DFT results

An Ag substitutional on Zn in MgZn<sub>3</sub>Se<sub>4</sub> (space group P-43m, #215) (alloy with ordered site occupancies) was studied in r2SCAN, where its distance from the Ag atom to its nearest neighbour, Se (charge 0) equals 2.57 Å, its displacement of the Ag atom from the lattice site (charge 0) equals 0.01 Å, its distance from the Ag atom to its nearest neighbour, Se (charge -1) equals 2.62 Å and its displacement of the Ag atom from the lattice site (charge -1) equals 0.00 Å.